First-principles data

Crystal	Symmetry	Case	Functional	Remark	Substitution energy [eV]
ZnPt3La4	Pmm2, orthorhombic	mercury dopant on a zinc site, 1/4 substitution	r2SCAN meta-GGA	-	-0.35
Bi2Ag5O6	P-31m, trigonal	copper dopant on a silver site (3-fold site), 1/15 substitution	DFT (PBEsol)	doubtful	-0.27
AlKRbF5	Pmmm, orthorhombic	strontium dopant on a potassium site, 1/4 substitution	GAM	doubtful: it includes the strain energy of another functional's geometry	0.93
TiMn2Ge	Fm-3m	Ta substituting for Ti, 1 in 8	r2SCAN meta-GGA	doubtful	0.71
InAu2Hf2	P42/mnm, tetragonal	thallium dopant on an indium site, 1/8 substitution	HSE06 hybrid DFT	doubtful: it includes the strain energy of another functional's geometry	0.70
ordered AlP0.25As0.75	P-4m2, tetragonal	beryllium dopant on an aluminum site (next to 4 As), 1/16 substitution	DFT (PBEsol)	-	1.27
SrCu2O3	Cmmm	P substituting for O (6-fold site), 1 in 18	DFT (PBEsol)	-	4.91
211 MAX phase AlTa2C	-	cobalt dopant on a tantalum site, 1/16 substitution	HSE06 hybrid DFT	-	3.20